Computed values

| compound | symmetry | system | method | remark | result |
|---|---|---|---|---|---|
| rutile GeO2 | P42/mnm | (100) surface, 4.4 Å film | GGA-PBEsol | - | average nearest-neighbor distance ⟨d$_{NN}$⟩ 1.822 Å; vertical distance between the film's topmost and bottommost nuclei 4.114 Å; closest atom–atom distance 1.820 Å |
| Ca$_{2}$Y$_{2}$CAs$_{2}$ | P$\bar{6}$m2, no. 187 | - | DFT-LDA | - | computed bandgap energy 0.00 eV |
| ordered Si$_{0.25}$Ge$_{0.75}$ | P$\bar{6}$m2, no. 187 | neutral Va$_{\mathrm{Ge}}$ defect (site 3 of 3), 32-atom cell, Si-rich | GGA-PBEsol | doubtful | ΔE$_{f}$ 2.24 eV |
| AlBN$_{2}$ | R3m, no. 160 | neutral Va$_{\mathrm{B}}$ defect, 28-atom cell, from the pure elements | GGA-PBE | - | ΔE$_{f}$ 5.71 eV |
| ordered GaP$_{0.875}$Sb$_{0.125}$ | Cm, no. 8 | - | GGA-PBE | - | V/N 21.9 Å^3/atom |
| rock-salt LiCl | Fm$\bar{3}$m, no. 225 | Pt$_{\mathrm{Li}}$ defect, 1 in 16 | DFT-LDA | doubtful: it includes the strain energy of another functional's geometry | energy of substitution 5.84 eV |
| In4GaAs5 | R3m | (11-20) surface, 8.5 Å film | PBE+D4 | - | electron affinity 3.84 eV |
| In$_{2}$GaSbAs$_{2}$ (11$\bar{2}$0) | P3m1, no. 156 | 6.6 Å film | PBE+D3(BJ) | - | computed bandgap energy 0.40 eV |
| Ta$_{3}$Ge$_{2}$Si$_{4}$ | - | (001)-oriented slab, about 13 Å thick ({0001} on the underlying hexagonal axes) | DFT-LDA | - | vacuum work function 4.64 eV |
| Ge$_{2}$BiSbTe$_{5}$ | Cm, no. 8 | - | GGA-PBEsol | - | V/N 30.6 Å^3/atom |
| Li$_{2}$Mo$_{6}$P$_{3}$Cl$_{3}$ | Pm, no. 6 | neutral Cl$_{\mathrm{Mo}}$ defect (site 2 of 6), 28-atom cell | PBE+D3(BJ) | - | mean radial shift ⟨Δr⟩ of the defect's first neighbours (negative if inward) 0.054 Å; maximum host-atom displacement 0.508 Å |
| ordered Hf$_{0.5}$Zr$_{0.5}$SSe | P2/m, no. 10 | 2D form, 2 layers | PBE0@PBE | - | ionization potential (IP) 6.60 eV |